DFT results

Calculations on a free-standing (101) film of 6 cation layers cut from tetragonal (P42/nmc) HfO2 (indexed on a 3.6 × 3.6 × 5.2 Å cell, bare, doped with 1 Zr for Hf per 45 Å² cell, dopants in the second cation layer) with one-shot HSE06 on r2SCAN+rVV10 orbitals and geometries (remark: the same calculation in r2SCAN+rVV10 missed its lab check; the doped film is only metastable; the doped film is only metastable with the dopants in the middle) yield a segregation energy from the film's middle (negative if favorable) of 0.006 eV per Zr.